quartz (silica) in P3221, No. 154, Ga-on-Si substitution neighboring a Sn-on-Si substitution (GaSi–SnSi), charge 0, spin 1/2, about C1 symmetry, nucleus: O with 1 Ga at 1.98 Å and 1 Sn at 2.00 Å, with the most spin
functional: HSE06
¹⁷O A_iso: -42.2 MHz
electron–nuclear dipolar coupling constant T for ¹⁷O (A∥ = A_iso + 2T): -131 MHz
C_Q(¹⁷O): -13.5 MHz
η_Q: 0.60
spin density integrated over the atom's Voronoi cell: 0.903 electrons
l = 0 projected spin population in the atom's PAW sphere: 0.012 electrons

rutile GeO2 in P42/mnm, Mo on Ge's site, charge 0, spin 1, about D2h symmetry, nucleus: O with 3 Ge at 1.88 to 1.91 Å, 3.93 Å from the atom with the most spin, mean of 8 alike
functional: DD-PBE0 on HSE06 geometries
¹⁷O A_iso: -0.91 MHz
electron–nuclear dipolar coupling constant T for ¹⁷O (A∥ = A_iso + 2T): -0.22 MHz
C_Q(¹⁷O): 7.98 MHz
spin density integrated over the atom's Voronoi cell: 0.001 electrons